Computed values

We ran PBEsol on Ti₂Ta₂CN (space group Imm2) and found that its DOS near EF (about ±0.2 eV) is 0.492 states/eV per atom, its Voigt–Reuss–Hill shear modulus is 84.75 GPa, its isotropic Young's modulus in the Voigt–Reuss–Hill (VRH) scheme is 225.1 GPa, its polarization-averaged intraband plasma energy is 3.200 eV, its direction-averaged ρλ is 17.69 10⁻¹⁶ Ω m² and its Voigt-Reuss-Hill Poisson ratio ν_VRH is 0.328. We ran PET-OMat-S (machine-learned potential) on Zn₅SeTe₄ (space group I4̄m2) and found that its Voigt–Reuss–Hill shear modulus is 21.66 GPa, its isotropic Young's modulus in the Voigt–Reuss–Hill (VRH) scheme is 55.91 GPa, its c11 is 80.38 GPa, its c12 is 19.84 GPa, its c13 is 34.44 GPa and its c33 is 62.55 GPa.